When the recoil ejection of Hf from the surface of rearranged form of bare monoclinic HfO2(001) (primary knock-on atom Hf, 0.92 Å deeper than the outermost atom, 5 Hf–O bonds to the slab, directed along the normal toward vacuum, 1.06 nm² cell, 0 K) is calculated with r2SCAN molecular dynamics (remark: not checked against measurements), the outward kinetic energy left to the HfO2 once it has escaped (estimated after a recoil of 19.72 eV) is 5.80 eV and the outward kinetic energy left to the HfO2 once it has escaped (estimated after a recoil of 32.86 eV) is 18.75 eV.